Computed values

compound  symmetry  method  calculated band gap [eV]
VTiTaN$_3$  P3  HISS+SOC  0.00